Within r²SCAN, a neutral Ta vacancy (site 2 of 3) in triclinic Mo₈WTa₃ (space group P1, triclinic) (supercell size: 24 atoms) is found to have a largest displacement of a host atom of 0.101 Å.